Simulation summary

When tetragonal PbTiO3 (P4mm) (+2.25% shear strain between [110] and [001]) is calculated with PBEsol (remark: doubtful: it relaxed to a cell whose proportions differ from the given one's by over 8%), the conduction-band effective mass is 0.80 m_0.
We ran HSE06 on H$_{8}$N$_{2}$ClF (F$\bar{4}$3m, #216) and found that its conduction-band effective mass is 0.45 m_0.
When AlB$_{4}$N$_{5}$ (I$\bar{4}$, #82) (+3% uniaxial strain along [001]) is calculated with PBEsol, the conduction-band effective mass is 0.41 m_0.
When Ta$_{2}$Se$_{5}$ (Pmmn, #59) is calculated with rVV10, the conduction-band effective mass is 0.61 m_0.
When CuLiPb$_{2}$S$_{2}$F$_{2}$ (P$\bar{4}$m2, #115) (-2.4% biaxial strain in the (001) plane) is calculated with HSE06, the conduction-band effective mass is 0.38 m_0.
We ran mBJ on SiGeC2 (P3m1) (at 8 GPa) (remark: doubtful: the result may have an error that comes from the set-up or the analysis) and found that its conduction-band effective mass is 0.45 m_0.
When C$_{2}$H$_{6}$S$_{2}$ (P2$_{1}$2$_{1}$2$_{1}$, #19) is calculated with PBEsol+D3, the conduction-band effective mass is 1.47 m_0.
We ran optB88-vdW on LiTaTe2 (P63/mmc) (remark: doubtful) and found that its conduction-band effective mass is 0.47 m_0.
We ran rVV10 on C7H5Br2NO2 (P-1) (-1% uniaxial strain along [010]) (remark: doubtful) and found that its conduction-band effective mass is 5.79 m_0.
When Hf2Sn3S6Se4 (P3m1) (at 2 GPa) is calculated with SCAN+rVV10, the conduction-band effective mass is 0.52 m_0.
When COSe (R3m) is calculated with TASK (remark: doubtful), the conduction-band effective mass is 2.70 m_0.
We ran MVS on KLiTlP (R3m) and found that its conduction-band effective mass is 0.39 m_0.
When MgCaPH (R$\bar{3}$m, #166) (+2% biaxial strain in the (0001) plane, other dimensions held) is calculated with TPSS, the conduction-band effective mass is 0.50 m_0.
When Zn$_{4}$SeTe$_{2}$S (Cm, #8) (-0.8% uniaxial strain along [001]) is calculated with optB88-vdW, the conduction-band effective mass is 0.11 m_0.
We ran PBEsol on B$_{2}$SbAs (Cm, #8) (+2% uniaxial strain along [100]) and found that its conduction-band effective mass is 0.29 m_0.
When Mg2SnSiN4 (I-42m) is calculated with EV93, the conduction-band effective mass is 0.26 m_0.